Simulation summary

Crystal, Symmetry, Case, Functional, Remark, Result, measured
Ta2WMo, P4/mmm, -, PBEsol, -, lowest optical phonon at the zone centre (negative if imaginary) 111.7 cm⁻¹; resistivity from phonons at 300 K (in the basal plane) 4.685 μΩ cm; resistivity from phonons at 300 K (along c) 4.903 μΩ cm; electron-phonon coupling constant λ 0.267; electrons' mean free path at 300 K 15.86 nm, -
CSbTi2, R-3m, -, PBEsol, -, lowest optical phonon at the zone centre (negative if imaginary) 96.69 cm⁻¹; resistivity from phonons at 300 K (in the basal plane) 21.07 μΩ cm; resistivity from phonons at 300 K (along c) 50.86 μΩ cm; electron-phonon coupling constant λ 0.630; electrons' mean free path at 300 K 3.436 nm, -
gallium monoselenide, Pnnm, -, PBEsol, -, lowest optical phonon at the zone centre (negative if imaginary) 49.06 cm⁻¹; mean lattice thermal conductivity at 300 K 6.021 W/(m K); mean lattice thermal conductivity at 300 K with a single isotope of each element 6.124 W/(m K), GaSe (phase not stated): thermal conductivity = 9 W/(m K) (in the basal plane)
Ge3InGaTe6, R3m, -, rVV10, -, lowest optical phonon at the zone centre (negative if imaginary) 21.10 cm⁻¹, -
FH3K2Mg, Immm, -, PBEsol, -, lowest optical phonon at the zone centre (negative if imaginary) 109.1 cm⁻¹; mean electronic relative permittivity 2.864; long-wavelength refractive index (mean over directions) 1.692, -
AuCa2Co3, R-3m, +1% biaxial strain parallel to (10-10), PBEsol, -, lowest optical phonon at the zone centre (negative if imaginary) 109.8 cm⁻¹, -
BrFrI2K2, Cm, with the lattice vectors of FrRb2I2Br, PBEsol, -, lowest optical phonon at the zone centre (negative if imaginary) 22.01 cm⁻¹; mean electronic relative permittivity 2.779; long-wavelength refractive index (mean over directions) 1.667, -
K3Na2RbSb2, P3m1, -, HSE06, -, lowest optical phonon at the zone centre (negative if imaginary) 39.75 cm⁻¹, -
Ni5SbTe2, I4/mmm, -, r²SCAN+rVV10, -, lowest optical phonon at the zone centre (negative if imaginary) 69.27 cm⁻¹, -
L10 FePt, P4/mmm, +3% uniaxial strain along [100], PBEsol, -, lowest optical phonon at the zone centre (negative if imaginary) 165.3 cm⁻¹, -
MgPrZn, P-62m, -, PET-OMat-S (machine-learned potential), -, lowest optical phonon at the zone centre (negative if imaginary) 69.73 cm⁻¹, -
BaCa, Cmmm, with the lattice vectors of BaSr, HSE06, -, lowest optical phonon at the zone centre (negative if imaginary) 40.30 cm⁻¹, -
PtS10Sn2Zr2, P-3m1, under 1.5 GPa pressure, rVV10, -, lowest optical phonon at the zone centre (negative if imaginary) 19.23 cm⁻¹, -
Al3As2GaSb2, P3m1, -, r²SCAN, -, lowest optical phonon at the zone centre (negative if imaginary) 45.69 cm⁻¹, -
O2PbTiZr, Cmcm, -, r²SCAN, doubtful, lowest optical phonon at the zone centre (negative if imaginary) 77.33 cm⁻¹, -
wurtzite boron monophosphide, -, -, PBEsol, -, lowest optical phonon at the zone centre (negative if imaginary) 209.7 cm⁻¹, -
CoSn2, Fm-3m, +1% biaxial strain in the (001) plane, HSE06, -, lowest optical phonon at the zone centre (negative if imaginary) 141.5 cm⁻¹, -
GeLu4O14Si3, Pm, -, MACE-MPA-0 (machine-learned potential), -, lowest optical phonon at the zone centre (negative if imaginary) 79.68 cm⁻¹, -
Ag5Ti, P4/mmm, -, PBEsol, -, lowest optical phonon at the zone centre (negative if imaginary) 61.81 cm⁻¹, -
Cd2S3SeZn2, Cmm2, -, PBEsol, -, lowest optical phonon at the zone centre (negative if imaginary) 51.36 cm⁻¹, -
Ta2VC, P63/mmc, on the lattice of Ta2AlC, r²SCAN, doubtful, lowest optical phonon at the zone centre (negative if imaginary) 41.12 cm⁻¹, -
CSn7, Pm, -, MACE-MPA-0 (machine-learned potential), -, lowest optical phonon at the zone centre (negative if imaginary) 35.83 cm⁻¹, -
CoNZn3, P4/mmm, -, r²SCAN, -, lowest optical phonon at the zone centre (negative if imaginary) -114.1 cm⁻¹, -
FeLa2O6Zn, R-3, under 5 GPa pressure, r²SCAN, doubtful, lowest optical phonon at the zone centre (negative if imaginary) 16.52 cm⁻¹, -